r2SCAN+rVV10 run on (010) WInO4 surface (Cmmm), 10.5 Å thick film finished: surface energy σ = 1.07 J/m2